First-principles data

methylated amorphous SiO2 with 2.8 Si-CH3/nm² and 1.4 OH/nm² (model of SiOCH), tricarbonyl(trimethylenemethane)ruthenium adsorbed on a full inhibitor layer of butanoic acid (bound by nPrCOOH + OH* → C4H7O2* + H2O; 0.7 per nm²), 1.45 nm² cell by transition-state theory on ωB97M-V//r2SCAN+rVV10 (remark: not checked against measurements; one patch of a glass that a learned potential made; the slab may have a lower form; with estimated vibrations) → log10(k_des/s⁻¹) for molecular desorption at 150 °C 11.8, log10(k_des/s⁻¹) for molecular desorption at 250 °C 12.9